α-SrTa₂O₆(101) with a body-centered cubic Li(110) overlayer by r2SCAN+rVV10 with HSE06 band edges (remark: this method failed a lab check: a barrier's change between two metals on one substrate) -> Schottky barrier Φn 0.151 eV, Schottky barrier Φp 4.65 eV
monoclinic In₆S₇(100) with a rhombohedral Sb(0001) overlayer by r2SCAN+rVV10 with HSE06 band edges (remark: this method failed a lab check: a barrier's change between two metals on one substrate) -> Schottky barrier Φn 0.258 eV, Schottky barrier Φp 0.447 eV
Fm-3m TiN(100) on R-3m RbSmO2(0001) by r2SCAN+rVV10 with HSE06 band edges (remark: this method failed a lab check: a barrier's change between two metals on one substrate; 4f levels left out) -> Schottky barrier Φn 4.16 eV, Schottky barrier Φp 0.727 eV
cubic Rb₂PtCl₆(100) with a cubic TiN(100) overlayer by r2SCAN+rVV10 with HSE06 band edges (remark: this method failed a lab check: a barrier's change between two metals on one substrate) -> Schottky barrier Φn 0.673 eV, Schottky barrier Φp 2.34 eV
cubic RbHgF₃(110) with an orthorhombic ScSi(010) overlayer by r2SCAN+rVV10 with HSE06 band edges (remark: this method failed a lab check: a barrier's change between two metals on one substrate) -> Schottky barrier Φn -0.00273 eV, Schottky barrier Φp 2.23 eV
amorphous Sm₀.₉Nb₀.₁O₁.₆ deposited on GaN by r2SCAN with hybrid band edges (remark: a learned potential made the glass; this method failed a lab check: barrier for electrons; 4f levels left out) -> conduction-band offset (Sm₀.₉Nb₀.₁O₁.₆ minus GaN) 1.30 eV
2H delafossite AgAlO₂(101̄0) with a cubic VH₂(110) overlayer by r2SCAN+rVV10 with HSE06 band edges (remark: this method failed a lab check: a barrier's change between two metals on one substrate) -> Schottky barrier Φn 1.01 eV, Schottky barrier Φp 1.87 eV
orthorhombic GeS(100) with a hexagonal C(0001) overlayer by r2SCAN+rVV10 with HSE06 band edges (remark: this method failed a lab check: a barrier's change between two metals on one substrate) -> Schottky barrier Φn 1.18 eV, Schottky barrier Φp 0.509 eV